Computed values

We ran PBE+U on orthorhombic AlCa<sub>2</sub>MnO<sub>5</sub> (Ima2) and found that its maximum spin magnetic moment on a single atom is 3.850 μ_B. We ran PBE+U on GdIr9Ge2 (I41/amd) and found that its maximum spin magnetic moment on a single atom is 6.880 μ_B. We ran PBE+U on orthorhombic CoGaO<sub>5</sub>Sr<sub>2</sub> (Fmmm) and found that its maximum spin magnetic moment on a single atom is 2.940 μ_B. We ran r2SCAN on tetragonal Fe<sub>2</sub>Na<sub>4</sub>O<sub>5</sub>Rb<sub>2</sub> (P4<sub>2</sub>/mnm) and found that its maximum spin magnetic moment on a single atom is 3.450 μ_B.